| Compound | Space group | Case | Functional | Remark | γ_surf [J/m²] |
|---|---|---|---|---|---|
| HfSb₂ (101) surface | #140 | 6.8 Å slab | HSE06 | doubtful: it includes the strain energy of another functional's geometry | 0.84 |